When zinc-blende SiGe in F-43m (+1% uniaxial strain along [001]) is calculated with DFT (LDA), the mean electron mass is 0.26 m_e.

We ran PBEsol+DMFT on Cu2MnSiS3Se in Cm (on the lattice of Cu2CdSiS3Se) and found that its largest lasting moment of a d shell in the paramagnet is 4.806 μB and its largest instantaneous moment of a d shell is 4.827 μB.

We ran hybrid DFT (HSE06) on TeSe₃O in P1, no. 1 (ε_[010] = +3%, uniaxial) and found that its calculated band gap is 1.82 eV.

When Ti₃Ag₃Au in Cmcm, no. 63 (Cmcm site ordering, fraction of unlike pairs = 56%) is calculated with MACE-MPA-0 (machine-learned potential), the energy of formation is -0.10 eV/atom.